Simulation summary

tetragonal AgHg$_2$AlS$_4$ in #121
functional: DFT-r2SCAN
enthalpy of formation: -0.57 eV/atom

monoclinic Rb$_2$AuCuTe$_2$ in #12
functional: PBEsol+D3(BJ)
hole effective mass m$_h$* harmonically averaged over directions: 0.559 m₀

tetragonal YZnSn$_2$ in #129, biaxial ε$_∥$ = -0.5%, (001) plane
functional: DFT-r2SCAN
lowest optical phonon frequency at Γ (imaginary shown as negative): 51.40 cm^-1

orthorhombic YSc$_4$GaN$_6$ in #47
functional: PET-OMAD-S+D3(BJ) (machine-learned potential)
enthalpy of formation: -1.80 eV/atom

cubic ZrCuIn in #216
functional: HSEsol
remark: without LO-TO splitting
highest optical phonon frequency at Γ: 222 cm^-1

NaLi2AlF6 in R-3
functional: r2SCAN0
calculated lowest direct band-gap energy E$_{dir}$: 11.67 eV

CdAl2S4 in P-42m, on the lattice of MgAl2S4
functional: DFT-PBEsol
calculated lowest direct band-gap energy E$_{dir}$: 2.657 eV
lab value: unstrained CdAl2S4 (tetragonal, I-4): band gap = 4.2 eV (approximate)

monoclinic Ca$_3$Tl$_3$SeS$_2$Cl$_3$ in #8, +1% [100] uniaxial strain
functional: r2SCAN+rVV10
strain energy per atom: 0.375 meV atom⁻¹
tension-positive uniaxial stress: 0.431 GPa